At the r2SCAN level, a-Hf–Ta–O (16.4 at.% Hf, 14.5 at.% Ta and 69.1 at.% O) (remark: a learned potential made the glass) shows a low-frequency dielectric constant of 19.4.
At the r2SCAN with HSE06's shift level, a-Si–B–O–N (23 at.% Si, 16.7 at.% B, 38.6 at.% O and 21.7 at.% N) (remark: a learned potential made the glass) shows a theoretical E_Tauc of 5.43 eV and an index of refraction at 633 nm of 1.636.
At the r2SCAN with HSE06's shift level, a-W–Pb–Te–O (12.6 at.% W, 6.9 at.% Pb, 11.9 at.% Te and 68.6 at.% O) (remark: a learned potential made the glass) shows a theoretical E_Tauc of 3.75 eV and an index of refraction at 633 nm of 2.096.
According to r2SCAN with HSE06's shift, a-Zn–In–Si–Hf–O (13.9 at.% Zn, 10.3 at.% In, 10.3 at.% Si, 5.2 at.% Hf and 60.3 at.% O) (remark: a learned potential made the glass) has an index of refraction at 633 nm of 1.893.
According to r2SCAN with HSE06's shift, amorphous In78Zn13Sn9 oxide (remark: a learned potential made the glass) has an index of refraction at 633 nm of 2.153.
At the r2SCAN with HSE06's shift level, amorphous Sb42Se33Te25 (remark: a learned potential made the glass) shows an index of refraction at 1550 nm of 4.057.
At the r2SCAN level, a-Hf–La–O (27.3 at.% Hf, 7.3 at.% La and 65.5 at.% O) (remark: a learned potential made the glass) shows a low-frequency dielectric constant of 19.9.
According to r2SCAN with HSE06's shift, a-Zn–Si–Sn–In–O (26.5 at.% Zn, 7.7 at.% Si, 5.1 at.% Sn, 3.4 at.% In and 57.3 at.% O) (remark: a learned potential made the glass) has an index of refraction at 633 nm of 1.917.
At the r2SCAN level, amorphous Ge15Se64S21 (remark: a learned potential made the glass) shows a low-frequency dielectric constant of 6.85.
According to r2SCAN with HSE06's shift, amorphous Sn41Al26In18Zn15 oxide (remark: a learned potential made the glass) has an index of refraction at 633 nm of 1.983.
According to r2SCAN, a-Hf–Te–O (29.3 at.% Hf, 4 at.% Te and 66.7 at.% O) (remark: a learned potential made the glass) has a low-frequency dielectric constant of 19.0.
According to r2SCAN, amorphous Ge15S85 (remark: a learned potential made the glass) has a low-frequency dielectric constant of 5.17.
According to r2SCAN with HSE06's shift, a-Al–Ba–Zn–Si–O (15.5 at.% Al, 10.8 at.% Ba, 10.8 at.% Zn, 6 at.% Si and 56.9 at.% O) (remark: a learned potential made the glass) has a theoretical E_Tauc of 4.16 eV and an index of refraction at 633 nm of 1.716.
At the r2SCAN level, a-La–Mg–Sr–O–N (33.9 at.% La, 5.1 at.% Mg, 3.4 at.% Sr, 54.2 at.% O and 3.5 at.% N) (remark: a learned potential made the glass) shows a low-frequency dielectric constant of 25.5.
According to r2SCAN+rVV10, a-Zr–Si–Sc–O (16.9 at.% Zr, 13.6 at.% Si, 3.4 at.% Sc and 66.1 at.% O) (remark: a learned potential made the glass) has a density of 4.102 g/cm³, a modulus of elasticity of 104 GPa, an average cation coordination number of 5.30, an average bond distance of 1.975 Å and a ΔE_form of -3.35 eV per atom.
At the r2SCAN with HSE06's shift level, a-Si–Sr–O (31.7 at.% Si, 2.4 at.% Sr and 65.9 at.% O) (remark: a learned potential made the glass) shows a theoretical E_Tauc of 7.27 eV and an index of refraction at 633 nm of 1.482.
According to r2SCAN with HSE06's shift, a-Zn–Si–O (32.7 at.% Zn, 11.5 at.% Si and 55.8 at.% O) (remark: a learned potential made the glass) has an index of refraction at 633 nm of 1.808.
According to r2SCAN+rVV10, a-BN:H (43 at.% B, 30 at.% N and 27 at.% H, 2.656 g/cm3) (remark: a learned potential made the glass) has a modulus of elasticity of 400 GPa, an average number of nearest neighbors per atom of 4.03, an average bond distance of 1.579 Å, a ΔE_form of -0.444 eV per atom and a pressure of 19 GPa.
At the r2SCAN level, amorphous Nb78La22 oxide (remark: a learned potential made the glass) shows a low-frequency dielectric constant of 26.3.
At the r2SCAN with HSE06's shift level, amorphous Al66Hf21Ti13 oxide (remark: a learned potential made the glass) shows a theoretical E_Tauc of 4.58 eV and an index of refraction at 633 nm of 1.887.
At the r2SCAN level, amorphous Zr52Sr33Si15 oxide (remark: a learned potential made the glass) shows a low-frequency dielectric constant of 16.0.
According to r2SCAN+rVV10, a-Zr–Hf–Ti–O (25.3 at.% Zr, 4 at.% Hf, 4 at.% Ti and 66.7 at.% O) (remark: a learned potential made the glass) has a density of 5.841 g/cm³, a modulus of elasticity of 143 GPa, an average cation coordination number of 6.54, an average bond distance of 2.115 Å and a ΔE_form of -3.63 eV per atom.
According to r2SCAN, a-Zn–In–O (35.8 at.% Zn, 11.3 at.% In and 52.8 at.% O) (remark: a learned potential made the glass) has a low-frequency dielectric constant of 13.6.
According to r2SCAN, a-Zr–Hf–Si–Al–O–N (20.5 at.% Zr, 11.9 at.% Hf, 2.6 at.% Si, 2.2 at.% Al, 41.4 at.% O and 21.3 at.% N) (remark: a learned potential made the glass) has a low-frequency dielectric constant of 24.9.
At the r2SCAN with HSE06's shift level, amorphous Ge23As9Se68 (remark: a learned potential made the glass; this method failed a lab check: Tauc gap, between like materials) shows a theoretical E_Tauc of 1.67 eV.
According to r2SCAN with HSE06's shift, a-Nb–Hf–Y–Zr–O (15.3 at.% Nb, 8.3 at.% Hf, 6.4 at.% Y, 1.9 at.% Zr and 68.2 at.% O) (remark: a learned potential made the glass) has a theoretical E_Tauc of 4.50 eV and an index of refraction at 633 nm of 2.121.
According to r2SCAN+rVV10, amorphous Al51Mg49 oxide (remark: a learned potential made the glass) has a density of 2.995 g/cm³, a modulus of elasticity of 136 GPa, an average cation coordination number of 4.55, an average bond distance of 1.910 Å and a ΔE_form of -3.08 eV per atom.
According to r2SCAN with HSE06's shift, a-In–Ga–O (23.6 at.% In, 16.4 at.% Ga and 60 at.% O) (remark: a learned potential made the glass) has an index of refraction at 633 nm of 2.047.
According to r2SCAN with HSE06's shift, a-GeSbSe (atomic ratio Ge:Sb:Se = 23:23:54) (remark: a learned potential made the glass) has an index of refraction at 1550 nm of 3.316.
According to r2SCAN with HSE06's shift, a-In–Zn–Sn–Mg–O (21.8 at.% In, 10.5 at.% Zn, 5.4 at.% Sn, 4.2 at.% Mg and 58.2 at.% O) (remark: a learned potential made the glass) has an index of refraction at 633 nm of 2.087.
According to a learned potential, a-GeTeSe (atomic ratio Ge:Te:Se = 32:25.8:42.2) has a density of 4.562 g/cm³, an atom density of 30.69 atoms/nm³ and an average number of nearest neighbors per atom of 2.672.
According to r2SCAN+rVV10, a-Si–La–O–N (27.3 at.% Si, 14.7 at.% La, 20.3 at.% O and 37.7 at.% N) (remark: a learned potential made the glass) has a density of 4.441 g/cm³, a modulus of elasticity of 115 GPa, an average cation coordination number of 4.97, an average bond distance of 2.126 Å and a ΔE_form of -2.01 eV per atom.